crystal, symmetry, system, theory, remark, substitution energy [eV]
ordered Sn0.25Si0.25Ge0.5, "P-4m2, No. 115", "lead incorporated on the silicon sublattice (site 1 of 2), 1/8 substitution", PBEsol, -, 0.59
Ca3Pt2In3 intermetallic, "P31m, No. 157", "palladium incorporated on the platinum sublattice, 1/6 substitution", BLYP, doubtful: it includes the strain energy of another functional's geometry, 0.45